crystal, symmetry, theory, result
FePd8Ga2, "C2/m, no. 12", DFT-r2SCAN, ΔEf -0.37 eV atom⁻¹
Sr4CuZnW2O12, "P4/m, no. 83", r²SCAN shifted to the HSE06 gap, "energy at which direct absorption first reaches 1 per micrometre 3.23 eV; calculated absorption onset relative to the band gap 0.26 eV; energy at which direct absorption first reaches 10 per micrometre 3.44 eV; direct-transition absorption coefficient α(589 nm) 0.00 per μm; ideal solar cell efficiency η (thickness L = 0.5 μm, direct absorption) 2.4 %"
Ag2PbTiF8, "P2/m, no. 10", DFT-r2SCAN, average Bader volume per Ag atom 20.2 Å³; average Bader volume per Pb atom 22.0 Å³; average Bader volume per Ti atom 6.5 Å³; average Bader volume per F atom 13.8 Å³
Nb2Co2Au, "P4/mbm, no. 127", DFT-r2SCAN, wavelength of the reflectance dip 660 nm; reflectance at the dip minimum 53 %
Sr2In12Ga, "P4/nbm, no. 125", DFT-r2SCAN, average Bader volume per Sr atom 22.6 Å³; average Bader volume per In atom 29.5 Å³; average Bader volume per Ga atom 21.3 Å³
Sr5(AsO4)3F apatite, -, DFT-r2SCAN, elastic stiffness C11 121 GPa; elastic stiffness C12 45.7 GPa; elastic stiffness C13 51.1 GPa; elastic stiffness C33 151 GPa; elastic stiffness C44 30.8 GPa
DyCuSn, "P6_3/mmc, no. 194", DFT-r2SCAN, minimum copper–tin bond distance d_min 2.58 Å; minimum dysprosium–copper bond distance d_min 3.19 Å
RbUTaS6, "P312, no. 149", r²SCAN+rVV10, Bader partial charge averaged over Rb sites 0.86 e; Bader partial charge averaged over U sites 2.18 e; Bader partial charge averaged over Ta sites 2.23 e; Bader partial charge averaged over S sites -0.88 e